{"formula": "4H-SiC(0001), with one H on each top Si atom", "case": "reaction Si-H* + MoO2Cl2 → Si-(MoO2Cl2·H)*, 0.98 nm² cell, gas at 10 Pa", "xc": "transition-state theory on rev-vdW-DF2//r²SCAN+rVV10", "remark": "this method missed its lab check on sticking probabilities; on the hexagonally stacked one of this polytype's two terraces", "Arrhenius E_a of the reaction from the adsorbed state at 250 °C [eV]": 1.10, "log10(k/s⁻¹) from the adsorbed state at 250 °C": 1.0, "log10 of the backward rate constant (s⁻¹) at 250 °C": -1.2, "log10(r_fwd / s⁻¹) per site at 250 °C, reverse reaction neglected": -9.4}
{"formula": "gaseous MnOF2⁻", "case": "quintet, anion of: difluorooxomanganese", "xc": "ωB97X-D3(BJ)", "harmonic normal-mode frequency no. 2 of 6 counted from the lowest [cm^-1]": 193, "harmonic normal-mode frequency no. 3 of 6 counted from the lowest [cm^-1]": 203, "harmonic normal-mode frequency no. 4 of 6 counted from the lowest [cm^-1]": 494, "harmonic normal-mode frequency no. 5 of 6 counted from the lowest [cm^-1]": 553, "harmonic normal-mode frequency no. 6 of 6 counted from the lowest [cm^-1]": 761}
{"formula": "a-InGaZnO4", "case": "O atom (neighbours Ga at 1.94 Å (which has 4 O), In at 2.25 Å (4 O), In at 2.27 Å (4 O), In at 2.27 Å (6 O); 2.82 Å from the defect) at an O vacancy (charge +1; the missing O was bonded to 2 In and 1 Zn; nearest metals In at 1.9 Å, In at 2.2 Å, Zn at 2.5 Å, Ga at 3.4 Å and Ga at 3.6 Å)", "xc": "HSE06 on r²SCAN geometries", "remark": "not checked against measurements; a learned potential made the glass; this form is never the stable one in HSE06", "isotropic ¹⁷O hyperfine constant a_iso [MHz]": -134, "¹⁷O hyperfine principal value (smallest in magnitude) [MHz]": -109, "intermediate-magnitude principal value of the ¹⁷O hyperfine tensor [MHz]": -110, "principal value of A(¹⁷O) with the largest magnitude [MHz]": -184}
{"formula": "amorphous InGaZnO_x (In/Ga/Zn molar ratio 1/1/4)", "case": "O atom (bonded to 1 In and 3 Zn at 1.94 to 2.14 Å), pristine, quenched model 4", "xc": "r2SCAN", "remark": "such values missed their lab check; a learned potential made the glass", "C_Q(¹⁷O) [MHz]": 3.04, "electric-field-gradient (EFG) asymmetry η": 0.53}
{"formula": "dissociation of adsorbed AlH(CH3)2F into adsorbed Al(CH3)2F and H on the F-covered, Al-terminated RuAl(100) surface (13.0 F nm⁻²)", "case": "lateral cell area: 1.07 nm²", "xc": "rev-vdW-DF2", "remark": "this method missed its lab check on clean surfaces' barriers; the surface itself rearranges; the layer rearranges into a higher form than its reference, and a lower one may exist; no saddle, and the path may rise further", "energy of the highest point on the proposed path relative to the adsorbed reactant [eV]": 0.64}
{"formula": "0.5 ML O(3-fold hollow)/Mo(110)-(2×1)", "case": "C atom (in C2H6N; bonded to 3 H and N; C-N 1.47 Å) of reacted Ta(NMe2)5 (split into C8H24N4Ta (on Mo and O) and C2H6N (on Mo)), surface coverage 0.89 nm⁻²", "xc": "RPBE ΔSCF on r²SCAN+rVV10 geometries", "remark": "not checked against measurements; other products may be lower", "C 1s XPS chemical shift vs. C bonded to 3 H and N in gas-phase Ta[N(CH3)2]5 (adsorbate-free surface work function added) [eV]": -0.36}
{"formula": "regular Hf-O bond near the interface of HfO2 on Si(001)", "case": "1.7 Å into the amorphous HfO2 from interface 1, the upper (001) face of Si against HfO2, total charge 0, reaction: among the atoms of Hf-O + H2, a step that breaks Si-O and H-H and forms Si-H, O-Hf and O-H", "xc": "HSE06", "remark": "one path at one site in one model; a more direct path may be much lower; an end point may not be fully relaxed; more than one step, with one saddle converged; not checked against measurements", "E_TS − E_FS [eV]": 1.03}
{"formula": "zincblende Si0.5Ge0.5", "sg": "F-43m, #216", "case": "V_Si–H_i complex, an ordered alloy, charge -1, C3v symmetry, local vibrational mode: the 2nd highest of 2, a bend or wag of H across its bond to Ge, 2-fold degenerate", "xc": "HSE06 at r²SCAN's lattice", "remark": "the ground state's spin is unsure; another spin is lower in r2SCAN", "vibrational wavenumber in the harmonic approximation using a cell with 64 sites and a single k point [cm^-1]": 558}